Computed values

Within r²SCAN+rVV10, Cmcm Hf3AlN(001) on Pnna BiTaO4(010) is found to have a minimum interfacial distance of 1.97 angstrom and an interface dipole (ID) of 1.76 eV.

Within r²SCAN+rVV10, orthorhombic AlInN2(010) [wurtzite (10-10)] covered by TaN(10-10) (P-6m2) is found to have a minimum interfacial distance of 1.93 angstrom and an interface dipole (ID) of 2.11 eV.

Within r²SCAN+rVV10, trigonal SiO2(01-11) covered by tetragonal CuAlTe2(110) is found to have a minimum interfacial distance of 1.72 angstrom.

Within r²SCAN+rVV10, orthorhombic Si2N2O(100) covered by orthorhombic BaZnF4(110) is found to have a minimum interfacial distance of 1.60 angstrom.

Within r²SCAN+rVV10, cubic CdTe(100) covered by cubic Fe(100) is found to have a minimum interfacial distance of 2.67 angstrom and an interface dipole (ID) of -1.78 eV.

Fm-3m Au(100) on Pnma CaH2(001), fit 3 was studied in r²SCAN+rVV10, where its minimum interfacial distance equals 1.72 angstrom and its interface dipole (ID) equals 2.26 eV.

Within r²SCAN+rVV10, cubic Rb2O(100) covered by cubic TaC(100) is found to have a minimum interfacial distance of 3.38 angstrom and an interface dipole (ID) of 2.17 eV.

6H SiC(10-10) covered by tetragonal MoSi2(101) was studied in r²SCAN+rVV10, where its minimum interfacial distance equals 1.88 angstrom and its interface dipole (ID) equals 0.226 eV.

orthorhombic As2SO6(001) covered by cubic Ag(110) was studied in r²SCAN+rVV10, where its minimum interfacial distance equals 2.38 angstrom and its interface dipole (ID) equals 0.420 eV.

cubic Si(100) covered by orthorhombic RbO(011), lattice match 2 was studied in r²SCAN+rVV10, where its minimum interfacial distance equals 3.49 angstrom and its interface dipole (ID) equals -2.96 eV.

hexagonal Mg3BN3(10-12) covered by cubic Cu(110) was studied in r²SCAN+rVV10, where its minimum interfacial distance equals 1.85 angstrom and its interface dipole (ID) equals 0.214 eV.

Within r²SCAN+rVV10, cubic In2O3(100) covered by cubic NbN(100) is found to have a minimum interfacial distance of 1.80 angstrom and an interface dipole (ID) of -2.61 eV.

Within r²SCAN+rVV10, cubic InSb(110) covered by hexagonal Zn(0001) is found to have a minimum interfacial distance of 2.74 angstrom and an interface dipole (ID) of -0.00784 eV.

Within r²SCAN+rVV10, tetragonal ZnF2(100) covered by cubic Mo(100) is found to have a minimum interfacial distance of 2.11 angstrom and an interface dipole (ID) of -1.65 eV.

Within r²SCAN+rVV10, cubic Cu3NbS4(110) covered by tetragonal IrO2(100) is found to have a minimum interfacial distance of 1.86 angstrom.

Within r²SCAN+rVV10, cubic PbF2(111) covered by tetragonal TaO2(110) is found to have a minimum interfacial distance of 2.02 angstrom and an interface dipole (ID) of 0.720 eV.

I4/mmm Bi2O2Te(112) on Fd-3m Si(111), fit 2 was studied in r²SCAN+rVV10, where its minimum interfacial distance equals 1.64 angstrom.

Within r²SCAN+rVV10, rhombohedral Bi2Te3(0001) covered by hexagonal Cr2AlC(0001) is found to have a minimum interfacial distance of 2.55 angstrom and an interface dipole (ID) of 0.0773 eV.

Within r²SCAN+rVV10, orthorhombic Ta3N5(001) covered by cubic Pt(100), lattice match 3 is found to have a minimum interfacial distance of 2.01 angstrom and an interface dipole (ID) of 1.80 eV.

Within r²SCAN+rVV10, cubic KH(100) covered by cubic Al(100) is found to have a minimum interfacial distance of 2.85 angstrom and an interface dipole (ID) of 2.12 eV.

cubic BN(110) covered by orthorhombic Zr2Se(010) was studied in r²SCAN+rVV10, where its minimum interfacial distance equals 2.25 angstrom and its interface dipole (ID) equals -1.37 eV.

Within r²SCAN+rVV10, orthorhombic Ag5SbS4(110) covered by hexagonal CrSb(0001) is found to have a minimum interfacial distance of 2.37 angstrom and an interface dipole (ID) of -2.22 eV.

orthorhombic YAlO3(001) covered by rhombohedral Y2C(10-14) was studied in r²SCAN+rVV10, where its minimum interfacial distance equals 2.17 angstrom and its interface dipole (ID) equals -0.611 eV.

Within r²SCAN+rVV10, monoclinic Gd3BiO3(100) covered by cubic Al(100) is found to have a minimum interfacial distance of 1.82 angstrom and an interface dipole (ID) of 1.41 eV.